Computed values

formula	system	method	remark	CQ(¹⁷O) [MHz]
m-HfO2	Ca substitutional on Hf neighboring an O monovacancy, charge -1, spin 1/2, on the O site with 3 Hf at a mean 2.08 Å, about C1 symmetry, nucleus: O with 3 Hf at 2.06 to 2.11 Å, 2.11 Å from the atom with the most spin	PBEsol on HSE06 geometries	the sign means little, as η is near 1	-1.13